First-principles data

Calculations on Ta$_{3}$Rh intermetallic (space group Cmcm, No. 63) with PBEsol+DMFT yield a largest lasting magnetic moment of any d shell in the paramagnetic regime of 0.078 μ_B, a maximum instantaneous local moment of a d shell of 1.278 μ_B and a QP mass enhancement of 1.034.
Calculations on the nickel aluminum phosphide Ni$_{8}$Al$_{2}$P (space group Immm, No. 71) with PBEsol+DMFT yield a largest lasting magnetic moment of any d shell in the paramagnetic regime of 0.110 μ_B, a maximum instantaneous local moment of a d shell of 1.005 μ_B and a QP mass enhancement of 1.417.